formula; symmetry; system; theory; result
Cu; Fm-3m; F_Cu–P_Cu defect pair, cell with 108 lattice sites, actual separation 3.93 Å, nominal site separation 4.37 Å, 2 mutual host neighbours; r2SCAN meta-GGA; "relaxation volume difference ΔΩ_rel (pair minus sum of isolated defects) 0.3 Å³; largest shift in position of any host atom 0.08 Å; QTAIM atomic charge q(F) -0.75 e; minimum F-Cu distance 2.22 Å; off-center displacement of F 0.47 Å; QTAIM atomic charge q(P) -0.57 e"
Al; Fm-3m; interstitial-interstitial B–O complex, 108-atom host supercell, solutes separated by 4.42 Å, no host atom adjacent to both, 6 aluminum atoms around B and 4 around O; r2SCAN meta-GGA; "relaxation volume difference ΔΩ_rel (pair minus sum of isolated defects) 0.2 Å³; largest shift in position of any host atom 0.18 Å; QTAIM atomic charge q(B) -3.61 e; minimum B-Al distance 2.12 Å; QTAIM atomic charge q(O) -1.86 e; minimum O-Al distance 1.86 Å"